Simulation summary

At the LDA level, the (010) surface of TiNbMo2 (Imm2) (6.6 Å film) shows a DOS within ~0.2 eV of E_F of 1.302 states/eV per atom.

According to LDA, the (010) surface of Sn2Si3C2Ge3 (Cm) (7.5 Å film) has a DOS within ~0.2 eV of E_F of 0.165 states/eV per atom.

At the GGA-PBEsol level, ordered Cs₀.₂₅Rb₀.₇₅(110) surface (Fm3̄m) (16.0 Å film) shows a DOS within ~0.2 eV of E_F of 0.966 states/eV per atom.

At the PET-OMat-S (machine-learned potential) level, the (10-10) surface of Ta2VC3 (P-3m1) (5.4 Å film) shows a surface energy of 3.0 J m⁻².